| crystal | symmetry | system | theory | remark | result | experiment |
|---|---|---|---|---|---|---|
| rhodium monotelluride | R-3m, rhombohedral | - | r2SCAN | - | formation energy from the elements -0.2 eV atom⁻¹ | - |
| ReRu3Si2 | P4/mmm, tetragonal | - | r2SCAN | - | volume 13 Å3/atom | - |
| YPaO4 | P4/mmm, tetragonal | - | r2SCAN | - | density ρ 8.27 g/cc; cohesive energy (E_coh) 7.66 eV atom⁻¹ | - |
| ThZrO2Se2 | P4mm, tetragonal | - | optB86b-vdW | - | calculated smallest direct gap 0.54 eV | - |
| WB | I41/amd | - | r2SCAN | - | formation energy from the elements 0.8 eV atom⁻¹ | WB (tetragonal, I41/amd): formation enthalpy = -66.1 kJ/mol (298 K) |
| DyGa3Te4 | P2/m | interstitial H | r2SCAN | 4f moments left out | E_bind (single H interstitial) -0.97 eV; relaxation volume Ω_rel of an interstitial hydrogen atom -8.0 Å3; change in total magnetic moment of the cell on adding one H atom 0.00 Bohr magnetons | - |
| rubidium trichlorostannate | Pnma, orthorhombic | - | r²SCAN+rVV10 | - | magnetic moment 0.0 Bohr magnetons per atom | - |
| Ca2PbF8 | C2/m, monoclinic | - | r2SCAN | - | density ρ 4.62 g/cc; energy relative to competing phases 30 meV per atom; cohesive energy (E_coh) 4.53 eV atom⁻¹ | - |